monoclinic ZrO2 (P21/c), Ga on Zr's site next to interstitial F, in its lowest form at each charge; HSE06 (remark: not checked against measurements); hydrostatic strain-induced shift in formation energy for charge state q = 0 at ΔV/V = -1.5%: 69 meV; hydrostatic strain-induced shift in formation energy for charge state q = 0 at ΔV/V = +1.5%: -43 meV; ΔE_form (-2% biaxial strain, (001) plane, q = 0): -295 meV; ΔE_form (+2% biaxial strain, (001) plane, q = 0): 233 meV; change in defect formation energy at -1% strain under uniaxial stress along [100], charge state 0: 12 meV; change in defect formation energy at +1% strain under uniaxial stress along [100], charge state 0: 0 meV